At the r²SCAN level, K3TaNb2O9 in Amm2 ((100) plane strained biaxially by +4.5%) shows a lattice constant a of 3.888 Å, a lattice constant b of 17.84 Å, a lattice constant c of 5.962 Å, a density of 5.044 g/cm³, a mean distance to the nearest neighbour of 2.055 Å and a shortest distance from K to its first shell of neighbours of 2.726 Å.

According to GGA-PBEsol, Cu3TaSe2S2 in Cmm2 ((001) plane strained biaxially by +2%) has a longest distance from Se to its first shell of neighbours of 2.485 Å and a strain normal to the (001) plane of -0.613 %.

At the GGA-PBE level, SiGeO4 in Cmmm shows a bulk modulus of 229 GPa.

According to GGA-PBEsol, TiVO4 in I-4m2 has a volume of 10.9 Å³/atom.